DFT results

Compound	Space group	Case	Functional	Remark	Result
defective α-AlF₃(01-12) surface with one AlF₃ added as an ad-unit	-	reaction Al* + 3 F* + NMe3(g) → AlF3(NMe3)(g) at the added Al atom (originally bonded to 5 F), in-plane supercell area: 1.92 nm2	rev-vdW-DF2//r2SCAN+rVV10	not checked against measurements	overall reaction energy per atom removed 0.95 eV
amorphous Si2N2O with 1.7 NH2, 3.4 OH and 3.4 NH per nm²	-	Cl atom (no bond to the surface; accepting 2 H bonds from N, accepting an H bond from O) of reacted HCl (split into Cl (with no bond to the surface) and H (on N)), surface concentration Γ = 0.85 nm⁻²	r2SCAN ΔSCF on r2SCAN+rVV10 geometries	not checked against measurements; one small patch, and a learned potential made the glass; the surface is metastable, as it has a lower form; other products may be lower	core-level Cl 2p3/2 binding-energy shift (relative to Cl bonded to H in gaseous HCl) -5.41 eV; initial-state part of the Cl 2p3/2 shift (relative to Cl bonded to H in gaseous HCl) -3.02 eV; final-state (screening) part of the Cl 2p3/2 shift (relative to Cl bonded to H in gaseous HCl) -2.39 eV
orthorhombic Sc₆Pb₅	Ibam	crystal structure from r2SCAN, cell edges c, a, b in order of increasing length	LAK + Boltzmann transport with a constant mean free path	the same calculation in r2SCAN missed its lab check	apparent carrier density from the size of the mean Hall coefficient at 295 K 0.818 ×10²² cm⁻³; Hall mobility at 295 K per nm of mean free path 1.81 cm²/(V s)
hydroxylated (101) face of α-cristobalite (SiO₂) bearing 4.9 Q³ silanols per nm²	-	etch step (*O)3Si(CF3) + HCl(g) → (*O)3SiCl + CHF3(g) (HCl replacing CF3), lateral cell size: 1.63 nm²	r2SCAN+rVV10	-	zero-point correction to the activation barrier (from the adsorbed state) -0.03 eV; zero-point correction to the transition-state energy (relative to the separated reactants) 0.01 eV; zero-point correction to the adsorption energy before reaction 0.05 eV; zero-point correction to the reaction energy (from the separated reactants to the separated products) 0.16 eV
Mo(110) (clean surface)	-	C atom (in C8H10O2Ru; bonded to O and Ru, and to 3 Mo of the surface; one of 2 alike) of the adsorbed product of the step Ru(dmbd)(CO)3 → Ru(dmbd)(CO)2* + CO* (dmbd = 2,3-dimethylbutadiene), surface concentration Γ = 0.89 nm⁻²	r2SCAN on r2SCAN+rVV10 geometries	the product may have lower forms	Bader charge of C (ground state) -0.08 e; Bader charge of C (with the core hole, counting its charge) -0.63 e; adsorbate's gain of Bader electrons with the core hole (which overstates the charge transfer) 1.06; range of the initial-state C 1s shifts over the like atoms (highest less lowest) 0.16 eV
amorphous Si3N4 with 4.3 NH2 and 4.3 NH per nm²	-	reaction PhSH → SPh* + H* (by S-H scission, opening one of the surface's Si-N bonds; PhSH = benzenethiol), 1.16 nm² cell	ωB97M-V//r2SCAN+rVV10	not checked against measurements; its edge-sharing tetrahedra may be unusually reactive; one patch of a glass that a learned potential made; the slab has a lower form	reaction energy (from the separated reactants to the adsorbed products, with the surface annealed) -0.72 eV
amorphous HfO2 on amorphous In2O3	-	Hf atom (bonded to 6 O at 2.02 to 2.43 Å and 1 F at 2.09 Å; bonded to the added F; 0.7 Å into the amorphous HfO2 from the interface) at an O vacancy with added 2 F (charge 0; 0.8 Å into the amorphous In2O3 from the interface) in a stack	PBEsol ΔSCF on HSE06 geometries	atoms' shifts narrowly missed their lab check; one small model of the interface; the frozen core made Hf's shifts 21% too large in test molecules	core-level Hf 4f binding-energy shift (relative to the mean line inside the amorphous HfO2 without the defect) 0.13 eV; initial-state part of the Hf 4f shift (relative to the mean line inside the amorphous HfO2 without the defect) 0.17 eV; final-state (screening) part of the Hf 4f shift (relative to the mean line inside the amorphous HfO2 without the defect) -0.04 eV
ZrO₂ (polar orthorhombic Pca2₁) doped with Bi on 12.5% of the cation sublattice and charge-balanced by vacancies on 3.12% of O sites	-	zero pressure, one Zr₂₈Bi₄O₆₂ SQS	r2SCAN+rVV10	-	density 6.478 g/cm³; effective polar phonon frequency 279 cm-1